Simulation summary

| Formula | System | Theory | Remark | Thermochemical onset at 0 K [eV] |
|---|---|---|---|---|
| gas-phase dissociative electron attachment e⁻ + Hthd → (CH3)3CC(OH)CHCO⁻ (rearranged) + tBu | parent molecule: 2,2,6,6-tetramethyl-3,5-heptanedione (enol) | r2SCAN-D4//ωB97X-D3(BJ) | not checked against measurements | 0.45 |